DFT results

| formula | symmetry | system | method | vacuum work function [eV] |
|---|---|---|---|---|
| IrNiSi (100) | Pnma, no. 62 | nonmagnetic calculation | r2SCAN meta-GGA | 4.86 |
| In3O2Y7 (001) | I4/mmm, no. 139 | - | r2SCAN+rVV10 | 3.08 |
| Hf3CuO | Cmcm | (023) surface | r2SCAN+rVV10 | 4.00 |
| InIrO4 | P2/c | (110) surface | r2SCAN+rVV10 | 6.57 |
| CoSn2 (cobalt distannide) | I4/mcm, no. 140 | (101) surface plane | r2SCAN meta-GGA | 4.33 |
| Ta3Nb2Ru | C2/m | (201) surface | r2SCAN meta-GGA | 4.03 |
| Dy3Ni2B2N3 | I4/mmm | (112) surface, no spin | r2SCAN meta-GGA | 2.94 |
| KPtSb2 (100) | Cmcm, no. 63 | - | r2SCAN+rVV10 | 3.47 |
| CuGa2Lu (010) | Cmcm, no. 63 | - | r2SCAN meta-GGA | 4.41 |
| Hf5N4 (130) | I4/m, no. 87 | - | r2SCAN meta-GGA | 2.79 |
| Mn3Fe2Si3 | P63/mcm | (11-22) surface | r2SCAN meta-GGA | 4.29 |
| GeHfPt (013) | Pnma, no. 62 | - | GGA-PBEsol | 4.43 |